Computed values

With r2SCAN+rVV10, we obtain for tetrakis(dimethylamido)hafnium adsorbed on a full inhibitor layer of ethanol (bound by EtOH → C2H5O* + ½ H2; 4.7 per nm²), less one molecule per cell, on bare Cu(111) (1.48 nm² cell) (remark: the inhibitors move aside, over an unknown barrier) a shortest N–Cu distance between the molecule and the surface (N in the molecule, Cu in the surface) of 2.10 angstrom, a nearest-neighbour distance from the molecule's Hf to inhibitor O of 2.15 angstrom, a z-position of the precursor Hf relative to the top heavy atom of the undisturbed layer of 0.7 angstrom and a net charge of the adsorbed molecule by Bader charge analysis of 0.09 e.